Simulation summary

* Lu2Sn2O7 (C2/m, no. 12): vdW-DF mean atomic volume 16.7 A^3/atom
* ordered ZnS0.5Te0.5 (P-4m2, no. 115), -0.8% uniaxial strain parallel to [001]: PBEsol mean atomic volume 23.3 A^3/atom
* Sc8Zr2ZnIn (I4/mmm, no. 139): r2SCAN density 4.312 g/cm³, ⟨d_NN⟩ 3.101 Å, unit-cell parameter a 4.584 Å, lattice parameter c 26.48 Å, average distance from the In site to its 12 nearest neighbors 3.083 Å
* Ba2ZrPbO6 (Fm-3m, no. 225): r2SCAN (remark: doubtful) direction-averaged hole mass m_h (harmonic mean) 1.302 m_0